Simulation summary

At the ωB97X-D3(BJ) level, gaseous BCl3(NCMe)⁺ (doublet, cation of: (acetonitrile)trichloroboron) shows a shortest B–Cl bond length (central atom to ligand) of 1.745 Å, a center-to-ligand d$_{max}$(B–Cl) of 1.870 Å, a B–N distance of 1.538 Å, a smallest angle subtended at boron by two bonded chlorine atoms of 85 degrees, a maximum Cl-B-Cl angle of 119 degrees and a Cl-B-N bond angle (min.) of 109 degrees.